Computed values

Q: What does DFT-PBEsol give for ZnB4Sn [Pmmm] (at 4 GPa)?
A: The first-shell Sn bond distance (max.) is 2.586 angstrom and the dilatation ΔV/V is -2.893 %.

Task: estimate the rev-vdW-DF2 result for MoSn2S6 (molybdenum tin sulfide) [C2/m] (-1% uniaxial strain parallel to [100]).
Answer: first-shell Sn bond distance (max.) 2.616 angstrom and mean transverse strain ε_trans 0.341 %

Q: What does rev-vdW-DF2 give for SnGeO2 [Cmc21] (at p = 4.5 GPa)?
A: The first-shell Sn bond distance (max.) is 2.410 angstrom and the dilatation ΔV/V is -10.59 %.

Q: What does DFT-PBEsol give for Sn3GeSi8 [Cm] (-1% uniaxial strain parallel to [010])?
A: The first-shell Sn bond distance (max.) is 2.616 angstrom and the mean transverse strain ε_trans is 0.190 %.

Q: What does DFT-r2SCAN give for Au2Ag7Sn3 [Amm2]?
A: The first-shell Sn bond distance (max.) is 3.101 angstrom.

Task: estimate the DFT-PBE result for Zr2SnPtS8 (zirconium tin platinum sulfide) [C2/m] ((100) in-plane biaxial strain of +2.4%).
Answer: first-shell Sn bond distance (max.) 2.669 angstrom and relative change in the (100) interplanar spacing -2.373 %

Task: estimate the DFT-PBEsol result for SnSiO4 [Pc] (+2% uniaxial strain parallel to [010]).
Answer: first-shell Sn bond distance (max.) 1.946 angstrom and mean transverse strain ε_trans -0.350 %

Task: estimate the DFT-PBEsol result for epsilon-Cu3Sn [Pmmn] (+3.6% biaxial strain in the (001) plane).
Answer: first-shell Sn bond distance (max.) 2.822 angstrom and relative change in the (001) interplanar spacing -4.504 %

Task: estimate the DFT-r2SCAN result for Pb3GeSn2 [Imm2] ((010) in-plane biaxial strain of +1.5%).
Answer: first-shell Sn bond distance (max.) 2.944 angstrom and relative change in the (010) interplanar spacing -1.010 %

Q: What does DFT-r2SCAN give for GePb3C3Sn [Pmm2]?
A: The first-shell Sn bond distance (max.) is 2.243 angstrom.

Q: What does DFT-PBEsol give for GeSnO4 [Cmmm]?
A: The first-shell Sn bond distance (max.) is 2.080 angstrom.

Q: What does DFT-PBEsol give for SnGe6Si [Cm] (+3% biaxial strain in the (001) plane)?
A: The first-shell Sn bond distance (max.) is 2.647 angstrom and the relative change in the (001) interplanar spacing is -2.085 %.

Task: estimate the DFT-PBE result for SnBi2Se2S [Imm2].
Answer: first-shell Sn bond distance (max.) 3.114 angstrom

Q: What does DFT-PBE give for Sn2GeSi [C2/m] ((100) in-plane biaxial strain of +1.5%)?
A: The first-shell Sn bond distance (max.) is 2.885 angstrom and the relative change in the (100) interplanar spacing is -0.617 %.

Q: What does DFT-PBEsol give for Ni2AuSn [Cmcm] (+1.2% uniaxial strain along [100])?
A: The first-shell Sn bond distance (max.) is 3.083 angstrom and the mean transverse strain ε_trans is -0.530 %.

Q: What does DFT-PBEsol give for ZnSnAl4O8 [C2/m] (-0.75% biaxial strain in the (001) plane)?
A: The first-shell Sn bond distance (max.) is 2.285 angstrom and the relative change in the (001) interplanar spacing is 0.707 %.

Q: What does DFT-PBE give for Ga2Al2SnO8 [C2/m] (+3% uniaxial strain along [001])?
A: The first-shell Sn bond distance (max.) is 2.102 angstrom and the mean transverse strain ε_trans is -1.018 %.

Task: estimate the DFT-PBEsol result for TiSnS4 [Imma] (at 2 GPa).
Answer: first-shell Sn bond distance (max.) 2.584 angstrom and dilatation ΔV/V -4.193 %

Task: estimate the rev-vdW-DF2 result for Sn2SSe [Pmn21] (+1% biaxial strain in the (010) plane).
Answer: first-shell Sn bond distance (max.) 2.810 angstrom and relative change in the (010) interplanar spacing -0.556 %

Task: estimate the PBE+D3(BJ) result for SnGeGaSb3Te8 [Pm] (-2.4% uniaxial strain parallel to [010]).
Answer: first-shell Sn bond distance (max.) 3.052 angstrom and mean transverse strain ε_trans 0.796 %

Task: estimate the DFT (LDA) result for Sn5GeSi4 [Imm2].
Answer: first-shell Sn bond distance (max.) 2.783 angstrom

Q: What does DFT-PBEsol give for Ag3Cu3Sn2 [Pmm2] (-1.5% biaxial strain in the (100) plane)?
A: The first-shell Sn bond distance (max.) is 2.943 angstrom and the relative change in the (100) interplanar spacing is 1.760 %.

Task: estimate the DFT-PBEsol result for Sn2GeSi3N8 [Pm] (+1.2% biaxial strain in the (001) plane).
Answer: first-shell Sn bond distance (max.) 2.054 angstrom and relative change in the (001) interplanar spacing -0.926 %

Q: What does DFT-PBEsol give for SnHf2GeO8 [Immm]?
A: The first-shell Sn bond distance (max.) is 2.101 angstrom.

Q: What does DFT-PBEsol give for SnSi3O8 [P2/m] (-1.5% uniaxial strain parallel to [001])?
A: The first-shell Sn bond distance (max.) is 2.066 angstrom and the mean transverse strain ε_trans is 0.510 %.

Q: What does DFT-PBE give for ε-SnAg3 [Pmmn] ((001) in-plane biaxial strain of -1.5%)?
A: The first-shell Sn bond distance (max.) is 3.076 angstrom and the relative change in the (001) interplanar spacing is 2.422 %.

Task: estimate the rev-vdW-DF2 result for SnPtSe4 (tin platinum selenide) [P2/c] (-1.6% uniaxial strain parallel to [010]).
Answer: first-shell Sn bond distance (max.) 2.758 angstrom and mean transverse strain ε_trans 1.093 %

Q: What does DFT-PBEsol give for Cs6ZnSnS6 (cesium zinc tin sulfide) [Cm] ((100) in-plane biaxial strain of -1.2%)?
A: The first-shell Sn bond distance (max.) is 2.417 angstrom and the relative change in the (100) interplanar spacing is 0.973 %.

Q: What does DFT-PBE give for HfSnS4 (hafnium tin sulfide) [Cmmm] (at p = 0.5 GPa)?
A: The first-shell Sn bond distance (max.) is 2.678 angstrom and the dilatation ΔV/V is -0.692 %.

Q: What does DFT-PBEsol give for SnGe (tin germanide) [C2/m] ((001) in-plane biaxial strain of +2.25%)?
A: The first-shell Sn bond distance (max.) is 3.659 angstrom and the relative change in the (001) interplanar spacing is -1.589 %.

Task: estimate the PBE+D3(BJ) result for SnNbS2Se2 [P2/m] ((100) in-plane biaxial strain of -2.4%).
Answer: first-shell Sn bond distance (max.) 2.714 angstrom and relative change in the (100) interplanar spacing 1.718 %

Q: What does DFT-PBEsol give for alpha-SnWO4 ((100) in-plane biaxial strain of +2%)?
A: The first-shell Sn bond distance (max.) is 2.353 angstrom and the relative change in the (100) interplanar spacing is -1.093 %.